compound & symmetry & system & functional & result \\
\hline
Hf2NbC3 & P-3m1 & +1.6% uniaxial strain along [0001], other dimensions held & DFT (PBEsol) & density of states within about 0.2 eV of the Fermi level 0.270 states/eV per atom; energy relative to the unstrained cell 4.930 meV/atom; uniaxial stress, positive in tension 8.054 GPa \\
Zn$_3$Al$_2$S$_5$Se & R3, #146 & - & EV93 & mean electronic relative permittivity 5.017; long-wavelength refractive index (mean over directions) 2.240; birefringence (extraordinary less ordinary index) 0.013 \\
MnCoAl$_4$ & P4/mmm, #123 & - & hybrid DFT (HSE06) & calculated band gap 0.0 eV \\
SnSH$_2$ & Cm, #8 & - & rVV10 & calculated smallest direct gap 2.386 eV \\